Calculated properties

cubic Ti<sub>2</sub>CrN<sub>4</sub> [Fd-3m] by DFT-r2SCAN → modulus of rigidity (G) 123 GPa, elastic modulus (E) 316 GPa
hexagonal GaCr<sub>2</sub>N [P6<sub>3</sub>/mmc] by DFT-PBEsol → modulus of rigidity (G) 87 GPa, elastic modulus (E) 225 GPa
LaHg2 [P6/mmm] by DFT-r2SCAN → modulus of rigidity (G) 25 GPa, elastic modulus (E) 66 GPa
trigonal Fe<sub>2</sub>Se<sub>3</sub> [P-3m1] by DFT-r2SCAN → modulus of rigidity (G) 25 GPa, elastic modulus (E) 66 GPa
triclinic V<sub>3</sub>CuO<sub>8</sub> [P-1] by DFT-r2SCAN → modulus of rigidity (G) 38 GPa, elastic modulus (E) 94 GPa
B2 TiZn [Pm-3m] by DFT-r2SCAN → modulus of rigidity (G) 60 GPa, elastic modulus (E) 155 GPa
LiHfMnH6 [F-43m, #216] by DFT-r2SCAN → modulus of rigidity (G) 86 GPa, elastic modulus (E) 208 GPa
CsBaBi [F-43m] by r2SCAN+rVV10 → modulus of rigidity (G) 5 GPa, elastic modulus (E) 14 GPa
Fe2CoPt [P4/mmm] by DFT-r2SCAN → modulus of rigidity (G) 96 GPa, elastic modulus (E) 250 GPa
SrPbSb2O8 [P-1] by DFT-r2SCAN → modulus of rigidity (G) 69 GPa, elastic modulus (E) 179 GPa
Co2Fe6VO8(PO4)3 [Pm] by r2SCAN+U → modulus of rigidity (G) 49 GPa, elastic modulus (E) 131 GPa
rhombohedral MnCaLi<sub>3</sub>N<sub>3</sub> [R-3] by DFT-r2SCAN → modulus of rigidity (G) 71 GPa, elastic modulus (E) 171 GPa
aragonite (CaCO<sub>3</sub>) by DFT-r2SCAN → modulus of rigidity (G) 39 GPa, elastic modulus (E) 99 GPa [expt.: shear modulus 38.5 GPa (aragonite, 298 K, Voigt-Reuss-Hill average), Young's modulus 92.6 GPa (aragonite)]
triclinic CuMnC<sub>2</sub>O<sub>6</sub> [P-1] by r2SCAN+U → modulus of rigidity (G) 48 GPa, elastic modulus (E) 126 GPa
cubic Ru<sub>8</sub>VTi<sub>3</sub>Ge<sub>3</sub>Si [Pm-3m] by DFT-r2SCAN → modulus of rigidity (G) 136 GPa, elastic modulus (E) 347 GPa
tetragonal Co<sub>2</sub>Mn<sub>2</sub>C [P4/mmm] by DFT-r2SCAN → modulus of rigidity (G) 99 GPa, elastic modulus (E) 243 GPa